bare wz-ZnO(10-10), recoil ejection of Zn from the surface, kick 50° from the outward normal at a random open azimuth to the Zn atom with 3 Zn-O bonds to the surface, 0.34 Å below the highest atom, 1.34 nm² cell at 0 K, single trajectory after a 10.81 eV recoil
functional: r2SCAN molecular dynamics
remark: may be off, as the trajectory didn't conserve energy well
upward displacement of the Zn atom at 169.39 fs: 3.52 Å
upward displacement of the Zn atom at 217.39 fs: 4.02 Å